C5Hf5Nb (C2/m) | r2SCAN | reflectance (450 nm): 42 % | reflectance (550 nm): 46 % | reflectance (633 nm): 49 % | reflectance (650 nm): 49 %
In5Rh2Y4 (P2/m) | r2SCAN | reflectance (450 nm): 46 % | reflectance (550 nm): 56 % | reflectance (633 nm): 63 % | reflectance (650 nm): 64 %
BaCu4Si2 (Cmmm) | r2SCAN | reflectance (450 nm): 47 % | reflectance (550 nm): 50 % | reflectance (633 nm): 48 % | reflectance (650 nm): 48 %
MoNb3Ta4 (P4/mmm) | r2SCAN | reflectance (450 nm): 50 % | reflectance (550 nm): 47 % | reflectance (633 nm): 53 % | reflectance (650 nm): 55 %
Ba2Ga2Sr (Immm) | r2SCAN | reflectance (450 nm): 43 % | reflectance (550 nm): 44 % | reflectance (633 nm): 49 % | reflectance (650 nm): 50 %
BiSn2Sr2 (Cmmm) | r²SCAN+rVV10 | reflectance (450 nm): 47 % | reflectance (550 nm): 50 % | reflectance (633 nm): 44 % | reflectance (650 nm): 43 %
Li (Fm-3m) | r2SCAN | reflectance (450 nm): 96 % | reflectance (550 nm): 97 % | reflectance (633 nm): 97 % | reflectance (650 nm): 97 %
In3Mg12Sn (P4/mmm) | r2SCAN | reflectance (450 nm): 80 % | reflectance (550 nm): 79 % | reflectance (633 nm): 80 % | reflectance (650 nm): 80 %
Al2Fe (Fd-3m) | r2SCAN | reflectance (450 nm): 47 % | reflectance (550 nm): 53 % | reflectance (633 nm): 54 % | reflectance (650 nm): 52 %
cubic H2Sm | r2SCAN | reflectance (450 nm): 29 % | reflectance (550 nm): 24 % | reflectance (633 nm): 16 % | reflectance (650 nm): 14 %
N6TaY3Zr2 (C2/m) | r2SCAN | reflectance (450 nm): 8 % | reflectance (550 nm): 72 % | reflectance (633 nm): 83 % | reflectance (650 nm): 84 %
GdRhSi2Tc (I-4m2) | r2SCAN | reflectance (450 nm): 45 % | reflectance (550 nm): 48 % | reflectance (633 nm): 53 % | reflectance (650 nm): 52 %
AsCu3S2Se2 (C2) | r2SCAN | reflectance (450 nm): 36 % | reflectance (550 nm): 31 % | reflectance (633 nm): 31 % | reflectance (650 nm): 31 %
Ga2Ni5Si (I4/mmm) | r2SCAN | reflectance (450 nm): 48 % | reflectance (550 nm): 57 % | reflectance (633 nm): 62 % | reflectance (650 nm): 63 %
CaLa2Pt9 (R-3m) | r2SCAN | reflectance (450 nm): 51 % | reflectance (550 nm): 56 % | reflectance (633 nm): 59 % | reflectance (650 nm): 59 %
BiGePd6 (P4/mmm) | r2SCAN | reflectance (450 nm): 66 % | reflectance (550 nm): 67 % | reflectance (633 nm): 67 % | reflectance (650 nm): 67 %
V6Mo5Ir (Immm) | r2SCAN | reflectance (450 nm): 57 % | reflectance (550 nm): 59 % | reflectance (633 nm): 62 % | reflectance (650 nm): 62 %
Ni6SbSn (P4/mmm) | r2SCAN | reflectance (450 nm): 48 % | reflectance (550 nm): 60 % | reflectance (633 nm): 67 % | reflectance (650 nm): 68 %
Ga2La2Zn15 (R-3m) | r2SCAN | reflectance (450 nm): 71 % | reflectance (550 nm): 69 % | reflectance (633 nm): 67 % | reflectance (650 nm): 66 %
Nb4Ru5Zr (P4/mmm) | r2SCAN | reflectance (450 nm): 62 % | reflectance (550 nm): 54 % | reflectance (633 nm): 51 % | reflectance (650 nm): 50 %
GeRh2Zn2 (P4/mbm) | r2SCAN | reflectance (450 nm): 44 % | reflectance (550 nm): 45 % | reflectance (633 nm): 50 % | reflectance (650 nm): 51 %
In3Se3Te (R-3) | r²SCAN+rVV10 | reflectance (450 nm): 34 % | reflectance (550 nm): 31 % | reflectance (633 nm): 28 % | reflectance (650 nm): 28 %
FeO4Pt (I41md) | r²SCAN+U | reflectance (450 nm): 26 % | reflectance (550 nm): 28 % | reflectance (633 nm): 21 % | reflectance (650 nm): 20 %
Ag5Br6 (C2/m) | r²SCAN+rVV10 | reflectance (450 nm): 13 % | reflectance (550 nm): 10 % | reflectance (633 nm): 7 % | reflectance (650 nm): 6 %